Compound & System & Functional & Remark & Result \\
\hline
Pt at the (10$\bar{1}$1)[1$\bar{2}$10] symmetric tilt grain boundary of hcp Ru & 0.66 nm² per solute atom & r2SCAN & not checked against measurements & E$_{seg}$^FS (substitutional site in bulk Ru → most stable site on either fracture surface, negative = bound) -0.85 eV \\
Mo-segregated Ru(0001)/TiN(001) coincidence interface & areal solute density 1/1.01 nm⁻², commensurate 16:11 surface cells, θ = 4.3°, ε(TiN) = 3.1%, -0.2% & r2SCAN & not checked against measurements; an idealized interface, with no sites tried inside the TiN & E$_{seg}$,FS (solute, bulk Ru substitutional site to TiN fracture surface, negative if bound) 4.17 eV \\